{"formula": "diamond cubic silicon", "case": "C_Si, charge 0, Td symmetry, local vibrational mode: the only one, 3-fold degenerate", "xc": "RPBE at r²SCAN's lattice", "harmonic vibrational frequency (64-site supercell, single k-point) [cm⁻¹]": 587}
{"formula": "Ru on Nb's site in amorphous NbN", "case": "mean over sites", "xc": "RPBE on r²SCAN geometries", "remark": "not checked against measurements; a learned potential made the glass; sites were chosen for an easy hop of the host's atom", "dopant–vacancy pair binding energy, adjacent Nb vacancy, positive if attractive [eV]": -0.07}
{"formula": "Cu self-diffusion along the Σ11 (113)[1-10] symmetric tilt grain boundary in fcc Cu", "xc": "r²SCAN", "remark": "this method missed its lab check", "VFE of Cu [eV]": 1.00, "E^f_SIA (Cu) [eV]": 2.01}
{"formula": "gaseous HfCl2⁻", "case": "anion of: hafnium dichloride", "xc": "ωB97M-V//ωB97X-D3(BJ)", "ground state multiplicity M": 2}
{"formula": "an adatom of Al on free-standing monolayer 1T-HfSe2", "xc": "HSE06", "remark": "a shallow level, mostly set by the cell's size; depends on the cell's size; such values missed their lab check", "(0/+) charge transition level above the VBM [eV]": 1.12, "(0/+) charge transition level below the CBM [eV]": 0.24, "defect level ε(+1/0) with respect to the vacuum level [eV]": -5.02}
{"formula": "amorphous InGaZnO4", "case": "H atom (neighbours Zn at 1.62 Å (which has 3 O), In at 1.91 Å (4 O); nearest O at 2.45 and 2.58 Å) at an O vacancy holding one H (charge -1; as H on metal; the missing O was bonded to 1 In, 1 Ga and 1 Zn; nearest metals Ga at 1.4 Å, In at 1.7 Å, Zn at 2.2 Å, Zn at 3.3 Å and In at 3.5 Å)", "xc": "HSE06 on r²SCAN geometries", "remark": "such values missed their lab check, which had only other elements; a learned potential made the glass; metals trap two of the electrons, and in HSE06 such forms are almost never as stable as charge +1", "²H quadrupole coupling constant C_Q [MHz]": 0.096, "EFG asymmetry parameter η": 0.03}
{"formula": "beta-Ga2O3", "sg": "C2/m", "case": "interstitial N, net spin 2 μB at charge +1 and 1 μB at charge 0, in a metastable form at charge +1", "xc": "HSE06", "remark": "such values missed their lab check", "reorganisation energy λ for q = +1, starting at the q = 0 equilibrium geometry [eV]": 1.34, "Huang–Rhys factor on the q = +1 potential energy surface, starting from the q = 0 structure": 34, "effective phonon energy at charge +1, +1/0 configuration coordinate [meV]": 34, "reorganisation energy λ for q = 0, starting at the q = +1 equilibrium geometry [eV]": 1.52, "Huang–Rhys factor on the q = 0 potential energy surface, starting from the q = +1 structure": 33, "effective phonon energy at charge 0, +1/0 configuration coordinate [meV]": 42}
{"formula": "pristine Mo(110)", "case": "intact adsorbed HBr, coverage 0.89 per nm²", "xc": "r²SCAN on r²SCAN+rVV10 geometries", "remark": "at best metastable, as a reacted form is lower", "work function Φ of the adsorbate/substrate system [eV]": 4.15}
{"formula": "a-InGaZnO (In:Ga:Zn = 3:1:1)", "case": "In atom (with a share of the trapped electrons; neighbours O at 2.08, 2.11 and 2.14 Å; nearest metal In at 2.76 Å; 1.56 Å from the defect) at an O vacancy holding one H (charge -1; as H on metal; the missing O was bonded to 2 In and 1 Zn; nearest metals In at 1.6 Å, In at 2.1 Å, In at 2.2 Å, Zn at 2.6 Å and Zn at 3.1 Å)", "xc": "LAK ΔSCF on r²SCAN geometries", "remark": "not checked against measurements; a learned potential made the glass; it may ionize in a larger cell; metals trap two of the electrons, and in HSE06 such forms are almost never as stable as charge +1; without the cell's charged background, about 0.2 eV higher per unit of positive charge", "ΔBE(In 3d) relative to the In mean in the defect-free film [eV]": -0.66}
{"formula": "isolated system of one neutral nitrogen atom and one neutral arsenic atom", "case": "lowest electronic state found, relative to the separate atoms", "xc": "scalar-relativistic CCSD(T)", "remark": "not checked against measurements", "interaction energy at a separation of 0.125 Å [eV]": 10920.7, "interaction energy at a separation of 0.15 Å [eV]": 7858.4, "interaction energy at a separation of 0.2 Å [eV]": 4477.8, "interaction energy at a separation of 0.25 Å [eV]": 2833.2, "interaction energy at a separation of 0.3 Å [eV]": 1931.7, "interaction energy at a separation of 0.35 Å [eV]": 1326.1}
{"formula": "carbon-depositing step COH* → OH* + C* on aluminum-terminated RuAl(100)", "xc": "harmonic transition-state theory on optB88-vdW//rev-vdW-DF2", "remark": "the same calculation in rev-vdW-DF2 missed its lab check on barriers", "log₁₀ of the forward rate constant kf (s⁻¹) at 200 °C": 13.0, "log₁₀ of the forward rate constant kf (s⁻¹) at 300 °C": 13.1, "log₁₀ of the forward rate constant kf (s⁻¹) at 400 °C": 13.1, "log10 of the site-normalized backward rate constant in s⁻¹ at unit coverages, 300 °C": -0.6}
{"formula": "monoclinic P21/c Hf0.5Zr0.5O2 with 3.12% cation-site Ca doping and 1.56% of O sites vacant for charge compensation", "case": "clamped to the polar phase's (001) plane at +3% biaxial strain, in its own lowest orientation, one quasi-random Zr16Hf15CaO63 cell", "xc": "PBEsol", "remark": "not checked against measurements", "pseudocubic short-axis length [angstrom]": 5.101, "intermediate edge length of the pseudocubic cell [angstrom]": 5.190, "longest pseudocubic axis [angstrom]": 5.402}